First-principles data

wurtzite Si$_{0.5}$Ge$_{0.5}$ / DFT (PBEsol) / compression modulus: 81 GPa
ScPt$_3$ (Pm$\bar{3}$m, no. 221), in the ScGa$_3$ lattice / DFT (PBE) / compression modulus: 123 GPa